DFT results

[HSE06@PBE] CsBrF in I4/mmm, no. 139, -0.75% biaxial strain in the (001) plane: calculated band gap = 3.8 eV